When LiBa₂RuO₆ [Fm3̄m] is calculated with DFT-PBEsol (remark: without LO-TO splitting), the top optical phonon is 714 cm-1. When WMn₂AlB₄ [Pmmm] is calculated with DFT-HSE06 (remark: doubtful; without LO-TO splitting), the top optical phonon is 877 cm-1. When ordered Cd₀.₈Hg₀.₂S₀.₂Te₀.₈ [R3m] is calculated with PET-OMAD-S (machine-learned potential) (remark: without LO-TO splitting), the top optical phonon is 262 cm-1. When Y₅NiTe₄ [I4/m] is calculated with DFT-HSE06 (remark: without LO-TO splitting), the top optical phonon is 194 cm-1. When ordered Mo₀.₅W₀.₅S₁.₇₅Te₀.₂₅ [P3m1] is calculated with GFN1-xTB (tight binding) (remark: doubtful: it relaxed to a cell whose proportions differ from the given one's by over 8%; without LO-TO splitting), the top optical phonon is 452 cm-1. When ordered Hf₁.₅Ti₂.₅C₂SO [Pm] is calculated with MACE-MPA-0 (machine-learned potential) (remark: without LO-TO splitting), the top optical phonon is 608 cm-1. When Pd4NiCuGa2 [P4/mmm] is calculated with DFT-PBEsol (remark: without LO-TO splitting), the top optical phonon is 240 cm-1. We ran DFT-PBEsol on Ta₃Pd [Pm3̄n] (remark: without LO-TO splitting) and found that its top optical phonon is 243 cm-1. We ran DFT-PBEsol on GaB₂P₃ [Imm2] (remark: without LO-TO splitting) and found that its top optical phonon is 740 cm-1. We ran SevenNet-l3i5 (machine-learned potential) on NdIrInGa₄ [P4/mmm] (remark: without LO-TO splitting) and found that its top optical phonon is 203 cm-1. When Nb₆AlAu [Pm3̄] is calculated with PET-OMAD-S (machine-learned potential) (remark: without LO-TO splitting), the top optical phonon is 275 cm-1. When Pt₅ZnSi [P4/mmm] is calculated with PET-OMat-S (machine-learned potential) (remark: without LO-TO splitting), the top optical phonon is 354 cm-1. We ran SevenNet-0 (machine-learned potential) on Ti₃Ni₃GeSi₂ [Imm2] (remark: without LO-TO splitting) and found that its top optical phonon is 330 cm-1. We ran MACE-MPA-0 (machine-learned potential) on Ti₆GaN [R3̄] (remark: without LO-TO splitting) and found that its top optical phonon is 505 cm-1. We ran MACE-MPA-0 (machine-learned potential) on BaPO₃ [Fm3̄m] (remark: without LO-TO splitting) and found that its top optical phonon is 549 cm-1. When Ti₂Ru₅ [R3̄m] is calculated with PET-OMAD-S (machine-learned potential) (remark: without LO-TO splitting), the top optical phonon is 263 cm-1.